{"formula": "monoclinic HfO2", "sg": "P21/c", "case": "La on Hf's site, charge -1, no free-carrier scattering, 1e20 defects/cm³, averaged over directions", "xc": "HSE06 (partly with r2SCAN force constants) + T-matrix and Boltzmann transport", "remark": "the same calculation in r2SCAN missed its lab check on dopants that give free carriers; the defect's scattering is probably a little low; the host's anharmonic force constants fit less well than usual", "k_L (T = 300 K, boundary scattering length 20 nm) [W/m·K]": 4.76, "k_L (T = 300 K, boundary scattering length 100 nm) [W/m·K]": 7.08, "k_L (T = 300 K, boundary scattering length 1000 nm) [W/m·K]": 9.69}
{"formula": "amorphous InGaZnO4 with 6.9 OH per nm²", "case": "reaction O-H* + O-Hf(NEtMe)3* → (O)2Hf(NEtMe)2* + HNEtMe (later ligand exchange; following O-H* + Hf(NEtMe)4 → O-Hf(NEtMe)3* + HNEtMe; the grafted Hf is bonded to two O of the surface), 1.16 nm² cell", "xc": "HSE06-D3(BJ)//r2SCAN+rVV10", "remark": "not checked against measurements; may be largely strain; one patch of a glass that a learned potential made", "ΔE_rxn (adsorbed products, before desorption) [eV]": 0.00}
{"formula": "gaseous methoxytrimethylsilane (SiMe3(OMe))", "case": "Si atom (bonded to O and 3 C), isolated molecule", "xc": "RPBE ΔSCF on r2SCAN+rVV10 geometries", "Si 2p3/2 CEBE (vs. vacuum, calibrated to one measured line) [eV]": 106.23, "XPS chemical shift of Si 2p3/2 vs. Si bonded to 4 H in SiH4(g) [eV]": -0.87}
{"formula": "interstitial H in a stack of amorphous HfO2 between Pt(111) electrodes", "case": "1.9 Å from the electrode's outer plane at interface 1, 9.9×10¹³ per cm²", "xc": "LAK", "remark": "one site in one model; run without spin; not checked against measurements", "formation energy with E_F at the electrode Fermi level, relative to H2 molecules [eV]": -0.76}
{"formula": "gaseous HfCl4(thf)", "case": "name: tetrachloro(tetrahydrofuran)hafnium", "xc": "PBE0-D3(BJ)//ωB97X-D3(BJ)", "remark": "not checked against measurements", "vertical ionization potential [eV]": 10.27, "ionization energy (adiabatic) [eV]": 9.44, "electron affinity at the fixed neutral geometry [eV]": 0.26, "adiabatic electron affinity (AEA) [eV]": 0.58, "anion vertical electron detachment energy (VEDE) [eV]": 1.40}
{"formula": "Si substituting for Ru at the Σ3 (111)[1-10] symmetric tilt grain boundary in CsCl-type RuAl", "case": "1.62 solute atoms per nm²", "xc": "PBEsol + Landauer transport", "remark": "the same calculation in r2SCAN missed its lab check on pure metals' clean boundaries; may not be converged", "solute contribution to the specific grain boundary resistance [fΩ m²]": 0.36, "resistance–area product (RA) [fΩ m²]": 1.86, "mean electron reflectivity [%]": 72.1, "Landauer conductance per unit area [×10¹⁵ S/m²]": 0.3876}
{"formula": "the gas-phase ion-pair formation e⁻ + SiF2(OH) → SiF(OH)⁺ + F⁻ + e⁻", "xc": "PBE0-D3(BJ)//ωB97X-D3(BJ)", "remark": "not checked against measurements", "thermodynamic threshold (T = 0 K) [eV]": 11.04}
{"formula": "AlH2[CH3C(NCH3)2] adsorbate on the (0001) facet of Ru", "case": "Me-amd: N,N'-dimethylacetamidinate", "xc": "optB88-vdW//rev-vdW-DF2", "remark": "the same calculation in rev-vdW-DF2 missed its lab check; some starts fell apart, so it may be short-lived", "binding energy to the surface (negative if bound) [eV]": -3.50, "formation energy relative to Al(s), CH4(g), NH3(g) and H2(g) [eV]": 0.33}
{"formula": "InNi2Zr2", "sg": "P4/mbm", "case": "DFT-r2SCAN optimised crystal structure", "xc": "PBEsol + Boltzmann transport with a constant relaxation time", "remark": "the same calculation in r2SCAN missed its lab check on Hall coefficients for a constant mean free path; so anisotropic that a polycrystal's value can lie far from the mean", "ordinary R_H (B ∥ a, B → 0, 295 K) [×10⁻¹⁰ m³/C]": 2.84, "ordinary part of the weak-field Hall coefficient at 295 K for H//c (R_H < 0 if electron-like) [×10⁻¹⁰ m³/C]": 7.64, "directional mean of the ordinary Hall coefficient for ω_cτ ≪ 1 at 295 K (R_H < 0 for electrons) [×10⁻¹⁰ m³/C]": 4.44}
{"formula": "polar orthorhombic (Pca21) HfO2 with Se on 6.25% of the anion sites", "case": "unstrained Hf32O60Se4 supercell", "xc": "DFT-PBEsol", "remark": "not checked against measurements", "calculated bandgap (counting any defect levels) [eV]": 2.22}
{"formula": "ZnO (P63mc) with Ge on 2.78% of the Zn sites (1.2×10²¹ cm⁻³)", "case": "periodic array of neutral dopants, at the undoped r2SCAN lattice, no spin-orbit coupling", "xc": "TASK on r2SCAN geometries", "remark": "not checked against measurements", "height of the Fermi level above the conduction band bottom in the undoped crystal with the same free-electron density and a uniform neutralising background [eV]": 1.641}
{"formula": "single gas-phase pair of neutral Si and S atoms", "case": "zero of energy at infinitely separated atoms, lowest electronic state obtained", "xc": "scalar-relativistic LDA", "remark": "not checked against measurements", "interatomic potential at 0.125 Å [eV]": 11267.7, "interatomic potential at 0.15 Å [eV]": 8248.4, "interatomic potential at 0.2 Å [eV]": 4784.4, "interatomic potential at 0.25 Å [eV]": 3003.9, "interatomic potential at 0.3 Å [eV]": 2021.9, "interatomic potential at 0.35 Å [eV]": 1448.0}
{"formula": "NH adlayer on the Ni(111) surface", "case": "A = 0.85 nm²", "xc": "rev-vdW-DF2", "remark": "not checked against measurements; the surface itself rearranges; at best metastable in rev-vdW-DF2", "E_form per adsorbate (mean, 15.3 nm⁻², reference states NH3(g), H2(g)) [eV]": 0.80}
{"formula": "bond scission of adsorbed AlCl2 that gives AlCl* and Cl* on rhodium (111)", "xc": "RPBE//rev-vdW-DF2", "forward barrier E_a,fwd, referenced to the adsorbed reactant [eV]": 0.23}
{"formula": "α-cristobalite SiO2(101) with single silanols (one OH per surface Si) at 4.9 per nm²", "case": "reaction O-Ta(NMe2)4* + H → O-Ta(NMe2)3* + HNMe2 (ligand's removal by a hydrogen atom; following O-H* + Ta(NMe2)5 → O-Ta(NMe2)4* + HNMe2; the grafted Ta is bonded to one O of the surface), surface supercell of 1.63 nm²", "xc": "RPBE//r2SCAN+rVV10", "remark": "not checked against measurements", "apparent activation energy (TS relative to the separated reactants) [eV]": -0.23}
{"formula": "antiparallel HfS2 homobilayer switching from AbC AcB to AbC BaC stacking by interlayer sliding", "case": "2 GPa pressure applied perpendicular to the layers, first letter is the lowest site, anion sites in capitals", "xc": "optB86b-vdW", "remark": "not checked against measurements; sensitive to the choice of valence shells", "sliding energy barrier [meV per unit cell]": 22.44, "area-normalized sliding barrier [meV Å⁻²]": 1.986, "critical shear stress for interlayer sliding [MPa]": 477}